Calculated properties

| crystal | space group | theory | remark | formation enthalpy [eV per atom] |
|---|---|---|---|---|
| Sc₈In₂AlGa | Imm2 | LAK | doubtful: it includes the strain energy of another functional's geometry | -0.41 |
| NbSi$_4$Ti | No. 12 | PET-OMAD-S (machine-learned potential) | - | -0.52 |